Calculated properties

Hf2Cd (space group I4/mmm)
functional: RPBE
V/N: 23 Å3/atom